Simulation summary

Ru$_2$Al$_3$ (I4/mmm, no. 139), isolated [100] nanowire with a diameter of 0.47 nm, made, 4 atoms per unit cell, composition Al$_2$Ru$_2$ / PBEsol on rescaled r²SCAN geometries (remark: functionals differ widely on its moments) / largest local magnetic moment on any atom 0.32 Bohr magnetons / algebraically smallest magnetic moment on any atom (largest moment defined as positive) -0.01 Bohr magnetons / sum of local magnetic moments per 4-atom cell 0.62 Bohr magnetons